Calculations on BaMn<sub>3</sub>P<sub>3</sub>O<sub>12</sub> (Imma, No. 74) (for T = 600 K) with r²SCAN+U yield a 50% quantile of the κ<sub>L</sub>-weighted phonon frequency distribution for a 100 nm grain size of 65 cm⁻¹ and a 90% quantile of the κ<sub>L</sub>-weighted phonon frequency distribution for a 100 nm grain size of 353 cm⁻¹.